Relaxed structures from a DFT study of Hf on Pt's site at the top of the slip by 1/6[11-2] on (111) in Pt (Fm-3m)

They can include metastable forms and reference structures, such as a clean host or a free molecule. Learned potentials proposed many of the starting structures, and made any amorphous part.

A guest at one site (HfPt119), relaxed in r2SCAN with the slip held:
120
Lattice="8.3613 -4.8274 0 0 9.6548 0 -0.1672 1.5126 22.8473" pbc="T T T"
Pt 5.573 -1.609 1.086
Pt 1.395 0.805 1.096
Pt 4.179 0.805 1.097
Pt 6.967 0.805 1.086
Pt 0.003 3.217 1.091
Pt 2.787 3.216 1.101
Pt 5.571 3.216 1.092
Pt 1.393 5.632 1.087
Pt 4.18 5.631 1.088
Pt 6.968 5.632 1.086
Pt 0.001 8.046 1.084
Pt 2.787 8.049 1.087
Pt 6.981 -0.811 3.349
Pt 6.954 4.016 3.348
Pt 2.787 6.451 3.349
Pt 4.184 -0.801 3.369
Pt 0.004 1.605 3.367
Pt 2.788 1.608 3.39
Pt 5.571 1.604 3.37
Pt 1.399 4.023 3.371
Pt 4.174 4.022 3.373
Pt 0 6.438 3.357
Pt 5.574 6.436 3.357
Pt 1.392 8.855 3.366
Pt 6.969 -2.413 5.628
Pt 5.584 -0.005 5.625
Pt 6.966 2.414 5.63
Pt 0.001 4.829 5.631
Pt 2.787 4.836 5.628
Pt 5.573 4.827 5.632
Pt 1.394 7.242 5.628
Pt 4.182 7.24 5.631
Pt -0.01 9.65 5.619
Pt 2.788 0 5.665
Pt 1.395 2.414 5.666
Pt 4.178 2.412 5.671
Pt 5.561 -1.602 7.901
Pt 1.404 0.809 7.948
Pt 6.955 0.817 7.901
Pt -0.015 3.231 7.908
Pt 5.588 3.228 7.912
Pt 1.392 5.616 7.902
Pt 4.185 5.615 7.903
Pt 6.978 5.643 7.896
Pt 2.789 8.024 7.907
Pt 0.013 8.05 7.896
Pt 4.168 0.811 7.957
Pt 2.788 3.204 7.958
Pt 4.177 -0.794 10.215
Pt 6.967 -0.795 10.201
Pt -0.003 1.615 10.203
Pt 5.568 1.617 10.219
Pt 1.399 4.014 10.22
Pt 4.183 4.011 10.222
Pt 6.976 4.026 10.193
Pt 0.007 6.431 10.19
Pt 2.795 6.431 10.202
Pt 5.571 6.445 10.191
Pt 1.4 8.846 10.201
Hf 2.768 1.6 10.267
Pt 5.404 -1.724 12.545
Pt 8.191 -1.714 12.548
Pt 1.225 0.706 12.522
Pt 4.05 0.695 12.541
Pt 8.187 3.118 12.532
Pt 2.627 3.16 12.544
Pt 1.208 5.542 12.547
Pt 6.794 5.53 12.533
Pt 2.611 7.95 12.546
Pt 6.808 0.697 12.55
Pt 5.409 3.123 12.556
Pt 4.009 5.549 12.552
Pt 8.199 -3.31 14.842
Pt 6.794 -0.9 14.848
Pt 2.622 1.513 14.835
Pt 6.808 3.931 14.843
Pt 2.617 6.334 14.849
Pt 1.232 8.755 14.841
Pt 4.009 -0.912 14.857
Pt 5.406 1.518 14.857
Pt 8.191 1.518 14.852
Pt 1.215 3.928 14.86
Pt 4.017 3.924 14.859
Pt 5.411 6.335 14.852
Pt 6.8 -2.507 17.119
Pt 2.621 -0.098 17.113
Pt 5.403 -0.097 17.117
Pt 8.185 -0.091 17.127
Pt 1.225 2.319 17.116
Pt 4.011 2.316 17.12
Pt 6.803 2.323 17.122
Pt 2.618 4.728 17.122
Pt 5.414 4.73 17.124
Pt 8.2 4.734 17.108
Pt 1.228 7.141 17.119
Pt 4.014 7.134 17.126
Pt 5.406 -1.705 19.389
Pt 8.194 -1.705 19.391
Pt 1.228 0.709 19.384
Pt 4.011 0.708 19.387
Pt 6.797 0.71 19.39
Pt 2.619 3.121 19.394
Pt 5.406 3.122 19.392
Pt 8.196 3.124 19.385
Pt 1.226 5.534 19.394
Pt 4.014 5.532 19.395
Pt 6.804 5.536 19.387
Pt 2.62 7.947 19.388
Pt 8.195 -3.315 21.66
Pt 4.014 -0.901 21.658
Pt 6.801 -0.901 21.661
Pt 2.62 1.511 21.667
Pt 5.407 1.512 21.662
Pt 8.194 1.514 21.662
Pt 1.226 3.927 21.67
Pt 4.013 3.926 21.67
Pt 6.8 3.927 21.66
Pt 2.62 6.34 21.666
Pt 5.407 6.34 21.662
Pt 1.226 8.754 21.656

A guest at one site (HfPt119), relaxed in r2SCAN with the slip held:
120
Lattice="8.3613 -4.8274 0 0 9.6548 0 -0.1672 1.5126 22.8473" pbc="T T T"
Pt 5.587 -1.616 1.073
Pt 1.394 0.803 1.111
Pt 4.178 0.8 1.091
Pt 6.968 0.805 1.083
Pt 0.006 3.218 1.093
Pt 2.782 3.217 1.093
Pt 5.561 3.211 1.073
Pt 1.394 5.646 1.074
Pt 4.18 5.633 1.083
Pt 6.97 5.628 1.093
Pt -0.003 8.051 1.091
Pt 2.79 8.05 1.091
Pt 4.194 -0.812 3.35
Pt 6.955 4.016 3.35
Pt 6.969 -0.804 3.359
Pt 0 1.609 3.389
Pt 2.787 1.609 3.389
Pt 5.574 1.608 3.359
Pt 1.393 4.036 3.352
Pt 4.179 4.024 3.359
Pt -0.001 6.437 3.358
Pt 2.788 6.437 3.359
Pt 5.574 6.435 3.359
Pt 1.394 8.85 3.388
Pt 6.949 -2.402 5.638
Pt 5.558 0.012 5.636
Pt 4.199 2.425 5.637
Pt 6.987 2.421 5.634
Pt -0.005 4.809 5.635
Pt 2.791 4.807 5.636
Pt 5.59 4.839 5.635
Pt 1.394 7.219 5.637
Pt 4.162 7.246 5.635
Pt 2.775 0.007 5.669
Pt 1.392 2.4 5.671
Pt 0.013 9.664 5.669
Pt 5.565 -1.603 7.902
Pt 4.166 0.808 7.913
Pt 6.968 0.804 7.892
Pt 0.001 3.205 7.917
Pt 2.783 3.204 7.915
Pt 5.582 3.223 7.899
Pt 1.394 5.621 7.901
Pt 4.181 5.632 7.892
Pt 6.983 5.638 7.914
Pt 0.012 8.055 7.912
Pt 2.776 8.053 7.913
Hf 1.398 0.806 7.978
Pt 4.183 -0.804 10.217
Pt 6.97 -0.807 10.204
Pt -0.023 1.607 10.22
Pt 2.825 1.632 10.219
Pt 5.59 1.605 10.194
Pt 1.395 4.025 10.219
Pt 4.184 4.038 10.196
Pt 6.958 4.016 10.215
Pt -0.005 6.426 10.199
Pt 2.786 6.44 10.203
Pt 5.563 6.437 10.199
Pt 1.38 8.833 10.218
Pt 5.415 -1.708 12.547
Pt 1.224 0.706 12.546
Pt 6.797 0.714 12.544
Pt 5.398 3.116 12.538
Pt 1.229 5.545 12.549
Pt 4.016 5.529 12.545
Pt 8.196 -1.686 12.566
Pt 4.011 0.698 12.558
Pt 2.61 3.124 12.561
Pt 8.192 3.121 12.553
Pt 6.798 5.534 12.553
Pt 2.638 7.941 12.563
Pt 8.195 -3.314 14.849
Pt 5.403 1.513 14.845
Pt 8.194 1.514 14.848
Pt 4.012 3.924 14.847
Pt 6.797 3.925 14.847
Pt 5.41 6.339 14.847
Pt 1.227 8.753 14.847
Pt 4.018 -0.903 14.858
Pt 6.801 -0.899 14.853
Pt 2.616 1.511 14.85
Pt 1.226 3.931 14.863
Pt 2.622 6.338 14.851
Pt 6.803 -2.51 17.119
Pt 2.618 -0.096 17.117
Pt 5.407 -0.097 17.116
Pt 8.194 -0.094 17.122
Pt 1.225 2.318 17.123
Pt 4.011 2.317 17.117
Pt 6.799 2.316 17.111
Pt 2.621 4.732 17.12
Pt 5.408 4.729 17.113
Pt 8.194 4.731 17.114
Pt 1.227 7.145 17.115
Pt 4.017 7.142 17.116
Pt 5.407 -1.706 19.386
Pt 8.193 -1.706 19.395
Pt 1.226 0.708 19.391
Pt 4.013 0.708 19.386
Pt 6.8 0.709 19.384
Pt 2.621 3.122 19.393
Pt 5.408 3.122 19.383
Pt 8.194 3.121 19.382
Pt 1.227 5.535 19.389
Pt 4.015 5.535 19.384
Pt 6.801 5.535 19.386
Pt 2.619 7.949 19.383
Pt 8.195 -3.314 21.667
Pt 4.012 -0.901 21.656
Pt 6.803 -0.902 21.661
Pt 2.619 1.513 21.667
Pt 5.407 1.514 21.656
Pt 8.194 1.512 21.656
Pt 1.227 3.924 21.668
Pt 4.011 3.926 21.66
Pt 6.802 3.927 21.655
Pt 2.62 6.339 21.657
Pt 5.407 6.341 21.657
Pt 1.226 8.756 21.659

A guest at one site (HfPt119), relaxed in r2SCAN with the slip held:
120
Lattice="8.3613 -4.8274 0 0 9.6548 0 -0.1672 1.5126 22.8473" pbc="T T T"
Pt 5.575 -1.612 1.086
Pt 1.394 0.803 1.103
Pt 4.198 0.796 1.07
Pt 6.971 0.805 1.085
Pt 0 3.218 1.104
Pt 2.788 3.218 1.104
Pt 5.573 3.216 1.086
Pt 4.178 5.633 1.086
Pt 6.95 5.623 1.071
Pt 1.394 5.651 1.073
Pt -0.003 8.048 1.084
Pt 2.789 8.048 1.084
Pt 4.168 -0.801 3.367
Pt 6.952 -0.795 3.364
Pt 0.007 1.613 3.379
Pt 2.781 1.613 3.378
Pt 5.564 1.618 3.367
Pt 1.394 4.016 3.381
Pt 4.196 4.033 3.365
Pt 6.98 4.026 3.368
Pt -0.004 6.424 3.368
Pt 2.791 6.424 3.368
Pt 5.584 6.445 3.368
Pt 1.393 8.831 3.364
Pt 6.982 -2.414 5.641
Pt 2.78 0.012 5.64
Pt 5.574 0 5.641
Hf 1.394 2.414 5.648
Pt 4.167 2.414 5.641
Pt 6.967 2.413 5.641
Pt 0.007 4.815 5.642
Pt 2.781 4.816 5.643
Pt 5.574 4.828 5.642
Pt 1.393 7.241 5.642
Pt 4.181 7.242 5.642
Pt 0.007 9.666 5.64
Pt 5.584 -1.617 7.911
Pt 1.396 0.81 7.9
Pt 4.197 0.795 7.913
Pt 6.979 0.802 7.912
Pt 0.007 3.217 7.904
Pt 2.78 3.214 7.905
Pt 5.564 3.209 7.911
Pt 4.167 5.628 7.913
Pt 6.952 5.623 7.912
Pt 1.393 5.651 7.915
Pt -0.003 8.057 7.911
Pt 2.791 8.057 7.911
Pt 4.16 -0.806 10.217
Pt 6.932 -0.79 10.234
Pt 0.004 1.612 10.196
Pt 2.787 1.613 10.197
Pt 5.566 1.619 10.219
Pt 1.396 4.023 10.201
Pt 4.221 4.045 10.233
Pt 6.986 4.023 10.215
Pt -0.009 6.42 10.221
Pt 2.792 6.424 10.22
Pt 5.584 6.45 10.216
Pt 1.388 8.814 10.233
Pt 8.194 -1.706 12.542
Pt 1.229 0.708 12.54
Pt 4.012 0.71 12.545
Pt 2.619 3.12 12.541
Pt 6.803 5.538 12.546
Pt 5.405 -1.704 12.558
Pt 6.798 0.713 12.565
Pt 5.407 3.124 12.561
Pt 8.194 3.121 12.558
Pt 1.225 5.531 12.552
Pt 4.013 5.534 12.564
Pt 2.623 7.944 12.564
Pt 8.195 -3.315 14.843
Pt 4.018 -0.901 14.85
Pt 2.619 1.512 14.843
Pt 1.226 3.926 14.849
Pt 6.797 3.927 14.849
Pt 1.226 8.758 14.848
Pt 6.807 -0.904 14.851
Pt 5.407 1.51 14.851
Pt 8.196 1.515 14.855
Pt 4.006 3.924 14.852
Pt 2.618 6.342 14.855
Pt 5.407 6.338 14.851
Pt 6.802 -2.511 17.114
Pt 2.62 -0.096 17.111
Pt 5.408 -0.097 17.113
Pt 8.194 -0.096 17.121
Pt 1.227 2.317 17.114
Pt 4.012 2.316 17.113
Pt 6.8 2.317 17.116
Pt 2.619 4.732 17.12
Pt 5.406 4.73 17.114
Pt 8.194 4.731 17.11
Pt 1.226 7.146 17.117
Pt 4.014 7.144 17.116
Pt 5.407 -1.705 19.382
Pt 8.195 -1.705 19.389
Pt 1.226 0.712 19.381
Pt 4.012 0.708 19.38
Pt 6.801 0.706 19.385
Pt 2.619 3.122 19.389
Pt 5.406 3.122 19.382
Pt 8.194 3.121 19.382
Pt 1.226 5.534 19.39
Pt 4.012 5.534 19.385
Pt 6.802 5.535 19.38
Pt 2.62 7.949 19.381
Pt 5.42 1.505 21.644
Pt 5.394 6.333 21.644
Pt 1.226 8.768 21.643
Pt 8.191 -3.311 21.66
Pt 4.013 -0.901 21.655
Pt 6.802 -0.905 21.661
Pt 2.623 1.516 21.659
Pt 8.199 1.513 21.661
Pt 1.226 3.925 21.675
Pt 4.012 3.922 21.661
Pt 6.801 3.927 21.655
Pt 2.614 6.341 21.661

A guest at one site (HfPt119), relaxed in r2SCAN with the slip held:
120
Lattice="8.3613 -4.8274 0 0 9.6548 0 -0.1672 1.5126 22.8473" pbc="T T T"
Pt 5.563 -1.606 1.092
Pt 8.346 -1.6 1.089
Pt 1.399 0.808 1.102
Pt 4.176 0.808 1.101
Pt 6.959 0.813 1.092
Pt 2.787 3.213 1.103
Pt 5.59 3.228 1.089
Pt 1.39 5.62 1.093
Pt 4.184 5.62 1.093
Pt 6.977 5.64 1.092
Pt 0.012 8.049 1.092
Pt 2.787 8.026 1.088
Pt 4.175 -0.794 3.367
Pt 6.969 -0.805 3.369
Pt 0.014 1.609 3.369
Hf 2.787 1.608 3.363
Pt 5.56 1.608 3.368
Pt 1.401 4.013 3.37
Pt 4.173 4.013 3.37
Pt 6.966 4.023 3.369
Pt -0.001 6.437 3.37
Pt 2.787 6.438 3.371
Pt 5.576 6.437 3.37
Pt 1.399 8.861 3.368
Pt 6.98 -2.422 5.643
Pt 2.787 0.007 5.627
Pt 5.591 -0.009 5.645
Pt 1.401 2.409 5.629
Pt 4.173 2.409 5.628
Pt 6.956 2.405 5.643
Pt 0.014 4.824 5.644
Pt 2.787 4.847 5.648
Pt 5.56 4.824 5.644
Pt 1.39 7.254 5.644
Pt 4.185 7.255 5.643
Pt -0.017 9.645 5.645
Pt 5.574 -1.61 7.917
Pt 1.393 0.803 7.899
Pt 4.182 0.804 7.899
Pt 6.968 0.806 7.918
Pt -0.013 3.227 7.933
Pt 2.787 3.22 7.901
Pt 5.587 3.226 7.932
Pt 1.392 5.632 7.919
Pt 4.182 5.632 7.919
Pt 6.968 5.633 7.918
Pt 0 8.044 7.917
Pt 2.787 8.029 7.931
Pt 4.172 -0.807 10.212
Pt 6.948 -0.793 10.231
Pt 0.002 1.617 10.213
Pt 2.787 1.61 10.197
Pt 5.573 1.618 10.213
Pt 1.386 4.017 10.215
Pt 4.188 4.018 10.215
Pt 6.987 4.033 10.229
Pt 0.001 6.436 10.216
Pt 2.788 6.415 10.232
Pt 5.575 6.436 10.216
Pt 1.401 8.847 10.211
Pt 5.408 -1.705 12.549
Pt 1.227 0.708 12.543
Pt 4.014 0.708 12.543
Pt 2.621 3.121 12.548
Pt 8.196 -1.707 12.554
Pt 6.801 0.708 12.553
Pt 5.405 3.122 12.554
Pt 8.193 3.122 12.551
Pt 1.226 5.535 12.555
Pt 4.012 5.535 12.557
Pt 6.798 5.537 12.553
Pt 2.62 7.949 12.552
Pt 8.196 -3.316 14.847
Pt 4.014 -0.9 14.843
Pt 6.802 -0.902 14.846
Pt 2.62 1.512 14.847
Pt 5.406 1.512 14.846
Pt 8.194 1.514 14.846
Pt 6.799 3.926 14.847
Pt 2.619 6.341 14.85
Pt 5.407 6.34 14.846
Pt 1.226 8.755 14.844
Pt 1.227 3.926 14.852
Pt 4.012 3.926 14.852
Pt 6.801 -2.51 17.11
Pt 2.62 -0.093 17.11
Pt 5.406 -0.097 17.108
Pt 8.196 -0.098 17.113
Pt 1.227 2.318 17.117
Pt 4.013 2.318 17.116
Pt 6.8 2.317 17.109
Pt 2.62 4.73 17.117
Pt 5.405 4.73 17.113
Pt 8.195 4.73 17.109
Pt 1.226 7.145 17.11
Pt 4.014 7.144 17.11
Pt 5.406 -1.706 19.379
Pt 8.195 -1.71 19.385
Pt 1.223 0.713 19.384
Pt 4.017 0.712 19.384
Pt 6.813 0.7 19.368
Pt 2.62 3.122 19.398
Pt 5.406 3.117 19.385
Pt 8.194 3.122 19.379
Pt 1.231 5.536 19.385
Pt 4.009 5.536 19.385
Pt 6.788 5.528 19.368
Pt 2.62 7.964 19.368
Pt 8.178 -3.324 21.641
Pt 5.424 1.503 21.641
Pt 2.62 6.359 21.642
Pt 4.016 -0.9 21.655
Pt 6.802 -0.903 21.656
Pt 2.62 1.51 21.673
Pt 8.197 1.514 21.656
Pt 1.226 3.926 21.673
Pt 4.014 3.926 21.673
Pt 6.799 3.924 21.656
Pt 5.404 6.342 21.656
Pt 1.224 8.755 21.655

A guest at one site (HfPt119), relaxed in r2SCAN with the slip held:
120
Lattice="8.3613 -4.8274 0 0 9.6548 0 -0.1672 1.5126 22.8473" pbc="T T T"
Pt 5.575 -1.61 1.093
Hf 1.394 0.806 1.091
Pt 4.167 0.804 1.092
Pt 6.967 0.805 1.093
Pt 0.007 3.207 1.095
Pt 2.781 3.208 1.094
Pt 5.574 3.218 1.093
Pt 1.394 5.632 1.094
Pt 4.181 5.632 1.094
Pt 6.981 5.631 1.093
Pt 0.006 8.056 1.092
Pt 2.78 8.056 1.092
Pt 4.196 -0.814 3.373
Pt 6.98 -0.808 3.371
Pt 0.006 1.604 3.358
Pt 2.78 1.604 3.357
Pt 5.564 1.601 3.37
Pt 1.394 4.042 3.374
Pt 4.168 4.02 3.37
Pt 6.952 4.013 3.373
Pt -0.004 6.449 3.37
Pt 2.791 6.449 3.371
Pt 5.585 6.429 3.37
Pt 1.393 8.856 3.357
Pt 2.787 -0.001 5.632
Pt 5.573 0.002 5.648
Pt 1.393 2.414 5.633
Pt 6.968 2.413 5.649
Pt -0.002 4.826 5.65
Pt 2.789 4.826 5.65
Pt 5.575 4.83 5.649
Pt 4.18 7.24 5.649
Pt 0 9.654 5.632
Pt 6.954 -2.405 5.663
Pt 4.195 2.423 5.663
Pt 1.394 7.223 5.662
Pt 5.561 -1.602 7.929
Pt 1.394 0.805 7.902
Pt 4.178 0.809 7.912
Pt 6.968 0.804 7.917
Pt -0.003 3.214 7.915
Pt 2.79 3.214 7.914
Pt 5.587 3.226 7.928
Pt 1.393 5.617 7.929
Pt 4.181 5.632 7.918
Pt 6.971 5.637 7.913
Pt 0.006 8.045 7.912
Pt 2.782 8.045 7.912
Pt 4.178 -0.803 10.212
Pt 6.967 -0.806 10.217
Pt 0 1.609 10.212
Pt 2.788 1.611 10.211
Pt 5.576 1.608 10.213
Pt 1.395 4.021 10.216
Pt 4.182 4.023 10.216
Pt 6.969 4.022 10.212
Pt 0.001 6.435 10.215
Pt 2.786 6.436 10.214
Pt 5.573 6.436 10.214
Pt 1.393 8.853 10.209
Pt 5.408 -1.706 12.547
Pt 1.226 0.706 12.55
Pt 4.014 0.707 12.544
Pt 6.801 0.709 12.548
Pt 5.406 3.122 12.547
Pt 8.194 3.123 12.544
Pt 4.013 5.536 12.548
Pt 6.799 5.535 12.546
Pt 2.621 7.95 12.543
Pt 8.195 -1.706 12.552
Pt 2.619 3.121 12.551
Pt 1.226 5.536 12.55
Pt 8.196 -3.315 14.848
Pt 4.013 -0.901 14.84
Pt 6.804 -0.903 14.844
Pt 2.619 1.512 14.848
Pt 5.406 1.513 14.84
Pt 8.193 1.513 14.841
Pt 1.226 3.925 14.849
Pt 4.009 3.924 14.843
Pt 6.801 3.926 14.84
Pt 2.621 6.341 14.841
Pt 5.408 6.34 14.841
Pt 1.227 8.757 14.842
Pt 6.802 -2.515 17.113
Pt 2.623 -0.092 17.112
Pt 5.419 -0.105 17.096
Pt 8.199 -0.096 17.113
Pt 1.226 2.318 17.125
Pt 4.012 2.313 17.112
Pt 6.8 2.317 17.107
Pt 2.615 4.732 17.112
Pt 5.395 4.723 17.096
Pt 8.191 4.735 17.112
Pt 4.013 7.144 17.107
Pt 1.226 7.16 17.095
Pt 5.407 -1.708 19.38
Pt 8.193 -1.705 19.398
Pt 1.226 0.707 19.397
Pt 4.029 0.699 19.365
Pt 6.802 0.709 19.38
Pt 2.621 3.122 19.397
Pt 5.407 3.119 19.38
Pt 8.192 3.123 19.379
Pt 4.012 5.536 19.379
Pt 6.785 5.526 19.366
Pt 1.226 5.554 19.366
Pt 2.622 7.95 19.379
Pt 8.199 -3.312 21.674
Pt 4.002 -0.897 21.662
Pt 6.786 -0.892 21.66
Pt 2.614 1.515 21.674
Pt 5.398 1.522 21.662
Pt 8.191 1.501 21.662
Pt 1.226 3.919 21.674
Pt 4.028 3.936 21.659
Pt 6.812 3.93 21.662
Pt 2.623 6.328 21.662
Pt 5.416 6.349 21.662
Pt 1.226 8.735 21.658
